## Mo₃MnK₄O₁₂ (P-1, no. 2)
r²SCAN+U results
mass per unit volume: 3.25 g/cm³
energy relative to competing phases: -3 meV per atom

## Sn₅Bi₂Te₆Se₂ (P-3m1, no. 164)
r²SCAN+rVV10 results
mass per unit volume: 6.83 g/cm³
energy relative to competing phases: 33 meV per atom
cohesive energy per atom: 3.16 eV/atom

## LiMnRuBr6 (P312)
r²SCAN+U+rVV10 results
mass per unit volume: 4.55 g/cm³
energy relative to competing phases: 37 meV per atom

## Fe₃YBa₂O₈ (P4/mmm, no. 123)
r²SCAN+U results
mass per unit volume: 6.00 g/cm³